Computed values

compound & symmetry & system & theory & remark & result \\
\hline
Mg$_2$Rh & #139 & - & r2SCAN+rVV10 & - & formation energy -0.40 eV per atom \\
Rh6Cu3Al46 & I4 & - & DFT-r2SCAN & - & mass density 3.82 g/cm³; cohesive energy (E$_{coh}$) 4.07 eV per atom; DOS(E$_F$) 0.264 per eV per atom \\
Sr$_2$Y$_5$As$_5$ & #139 & - & r2SCAN+rVV10 & - & formation energy -1.49 eV per atom \\
CaMg$_3$CdB & #164 & - & DFT-r2SCAN & - & formation energy -0.07 eV per atom \\
NaNdO2 & I41/amd & - & DFT-HSE06 & 4f levels left out & calculated min. direct gap 4.96 eV \\
BaPdH$_2$ & #123 & - & DFT-PBEsol & - & formation energy -0.55 eV per atom \\
Al$_3$AsSe$_3$ & #8 & - & r2SCAN+rVV10 & - & calculated Kane energy at the minimum direct band gap 0.01 eV \\
AlO(OH) & Pmn21 & gap: G0W0 & the Bethe-Salpeter equation (on r2SCAN's bands) & - & lowest singlet exciton binding energy from the Bethe–Salpeter equation 0.537 eV; splitting between the lowest singlet and the lowest bright exciton 0.000 meV; total oscillator strength f$_{tot}$ of the first bright exciton 1.84 per nm³; singlet–triplet energy gap ΔE$_{ST}$ 85.8 meV \\
Au3In & Pmmn & element: Au & a learned potential, harmonic, on a structure that the potential relaxed and DFT didn't & - & minimum optical mode frequency at Γ from a machine-learning force field (MLFF, imaginary modes negative) 50 cm⁻¹; highest Γ-point phonon frequency without LO-TO splitting (machine-learning potential) 160 cm⁻¹; lowest phonon frequency at cell-doubling wavevectors from a machine-learning potential (negative if imaginary) 33 cm⁻¹; MLIP minimum phonon frequency ω$_{min}$ (negative if imaginary, otherwise 0) 0 cm⁻¹; MLIP maximum phonon frequency 160 cm⁻¹; mean phonon frequency ⟨ω⟩ (MLIP) 88 cm⁻¹ \\
Tl2HgS2 & Pbca & - & DFT-HSE06 & - & calculated electronic band gap 1.73 eV \\
Rh$_2$MnIn & #225 & - & DFT-r2SCAN & - & mass density 10.21 g/cm³; decomposition energy ΔE$_d$ (compound minus competing phases) -18 meV per atom; cohesive energy (E$_{coh}$) 4.66 eV per atom; DOS(E$_F$) 0.33 per eV per atom \\
KPd2Cd2 & I4/mmm & - & DFT-r2SCAN & - & formation energy -0.18 eV per atom \\
BaPtAs & #194 & - & DFT-r2SCAN & - & total magnetic moment per atom 0.00 μB/atom \\
Hf$_2$BN & #160 & - & DFT-r2SCAN & - & cell volume per atom 12.4 Å3/atom \\
CsSi4(SeH)3Se7 & P1 & - & r2SCAN+rVV10 & - & cell volume per atom 28.4 Å3/atom \\
SrMgTl$_2$ & #225 & - & DFT-PBEsol & - & formation energy -0.33 eV per atom \\
BaSi$_3$ & #139 & - & DFT-r2SCAN & - & mass density 4.12 g/cm³; decomposition energy ΔE$_d$ (compound minus competing phases) 161 meV per atom; cohesive energy (E$_{coh}$) 4.19 eV per atom; DOS(E$_F$) 0.32 per eV per atom \\
LiAg$_2$Ge & #225 & - & DFT-r2SCAN & - & calculated electronic band gap 0.00 eV \\
KSe & #71 & temperature: 600, doping: 21 & scattering in proportion to the density of states in r2SCAN with spin-orbit coupling & - & S (n-type, 10²¹ cm⁻³, 600 K, 1/τ ∝ DOS) -95 μV K⁻¹; Seebeck coefficient at 600 K and a hole concentration of 10²¹ cm⁻³ with a scattering rate proportional to the density of states 38 μV K⁻¹ \\
MgPd$_3$H & #221 & - & phonons alone in r2SCAN, at 300 K & - & electron mean free path λ at 300 K (r2SCAN) 4.4 nm \\
CdSnSiS$_4$ & #82 & - & DFT-r2SCAN & - & high-frequency dielectric constant 8.13 \\
SrN$_2$ & #139 & - & r2SCAN+rVV10 & - & formation energy -0.69 eV per atom \\
Mg$_3$Ti$_5$C$_2$O$_4$ & #156 & - & DFT-r2SCAN & the magnetic order is undecided & total magnetic moment per atom 0.03 μB/atom \\
GeOs$_2$AsS$_2$ & #8 & - & DFT-HSE06 & - & calculated electronic band gap 1.07 eV \\